Computed values

According to r2SCAN meta-GGA, Y3Rh9Si2Bi3 (space group P-62m, hexagonal) has a mean atoms-in-molecules (AIM) basin volume for Y of 14.3 Å3, a mean atoms-in-molecules (AIM) basin volume for Rh of 19.2 Å3, a mean atoms-in-molecules (AIM) basin volume for Si of 11.6 Å3 and a mean atoms-in-molecules (AIM) basin volume for Bi of 20.6 Å3.
At the r2SCAN meta-GGA level, TaFeCoNi (space group Pmmm, orthorhombic) shows a number of 5d electrons per tantalum atom in filled states of 4.1, a centre of gravity of the occupied Ta 5d states with respect to the Fermi energy of -3.54 eV, a number of 3d electrons per iron atom in filled states of 6.8, a centre of gravity of the occupied Fe 3d states with respect to the Fermi energy of -2.69 eV, a number of 3d electrons per cobalt atom in filled states of 7.9 and a centre of gravity of the occupied Co 3d states with respect to the Fermi energy of -2.26 eV.